Simulation summary

PBE0-D3(BJ)//ωB97X-D3(BJ) run on reactant complex of the gas-phase abstraction Rh(Me-amd)(CO)2 + CH3 → Rh(CH3NC(CH3)NCH2)(CO)2 + CH4, doublet; Me-amd: N,N'-dimethylacetamidinate (remark: not checked against measurements) finished: enthalpy change from the free reactants at 298 K = 5.5 kJ/mol
r2SCAN on r2SCAN+rVV10 geometries run on NH-terminated TiN(111) (1 ML of NH on the sites of the next N layer), C atom (in C8H24N4Ta; bonded to 3 H and N; one of 8 alike) of the adsorbed product of the step N-H* + Ta(NMe2)5 → N-Ta(NMe2)4* + HNMe2, adsorbed at a surface density of 1.08 × 10¹⁴ per cm² (remark: an idealized termination; the product may have lower forms; the hole is probably overscreened in this small cell) finished: Bader charge on core-ionised C, counting the hole's positive charge = -0.76 e, extra electrons in the adsorbate's Bader volumes with the core hole relative to the ground state (overestimate of charge transfer) = 0.50
r2SCAN+rVV10 run on hydroxylated anatase TiO2(001), with 4.7 terminal OH per nm², reaction O-H* + O-Ti(C5Me5)(OMe)2* → (O)2Ti(C5Me5)(OMe)* + MeOH (later ligand exchange; following O-H* + Ti(C5Me5)(OMe)3 → O-Ti(C5Me5)(OMe)2* + MeOH; the grafted Ti is bonded to one O of the surface), 1.28 nm² cell finished: ZPE correction to the barrier = 0.00 eV, zero-point vibrational energy (ZPVE) correction to the reaction energy for forming the separated products = -0.03 eV
r2SCAN molecular dynamics run on bare Cu(111), one impact of a neutral 75 eV Ar atom, incident along the normal, aimed at a point 0.1 Å from the middle of the widest gap between the top atoms, on a line that passes 1.36 Å from Cu at the top and 1.47 Å from Cu at the top, slab at 0 K, depths below the host's highest atom, negative above it (remark: one trajectory, not a mean) finished: projectile depth after 0.7 fs = -3.72 Å, projectile depth after 4.1 fs = -3.07 Å, projectile depth after 7.5 fs = -2.42 Å, projectile depth after 11 fs = -1.77 Å, projectile depth after 14.5 fs = -1.12 Å, projectile depth after 18.2 fs = -0.48 Å